compound & space group & case & functional & remark & transition level ε(1-/3-) measured from the VBM [eV] & pressure coefficient of the (-1/-3) transition level relative to the valence band maximum [meV/GPa] & pressure coefficient of the energy separation from the (-1/-3) level up to the CBM [meV/GPa] \\
\hline
HfZrO4 & Pc & C on O's site next to Sc on Hf's site, an ordered alloy, in its lowest form at each charge & r²SCAN & the pair may not be bound; its two charges lie on unlike sites or axes; not checked against measurements & 2.62 & 12 & 1 \\